At the r2SCAN+rVV10 level, AgB2Br8Rb (R-3) shows a ⟨q_Bader⟩(Rb) of 0.86 e, a ⟨q_Bader⟩(Ag) of 0.56 e, a ⟨q_Bader⟩(B) of 1.50 e and a ⟨q_Bader⟩(Br) of -0.55 e.